Simulation summary

Au7Cu2 (P-31m) by DFT-PBEsol -> enthalpy of formation 0.0 eV per atom
Pt2Cd2SeTe3 (I4/mmm) by DFT-HSE06 (remark: doubtful: it includes the strain energy of another functional's geometry) -> enthalpy of formation -0.2 eV per atom
ScIr2Cd (Fm-3m) by PET-OMat-S (machine-learned potential) -> enthalpy of formation -0.4 eV per atom
Fe2Co2Al3Si (P4/mmm), P4/mmm chemical order, 8% hetero-pairs by DFT-r2SCAN (remark: doubtful: it includes the strain energy of another functional's geometry) -> enthalpy of formation -0.4 eV per atom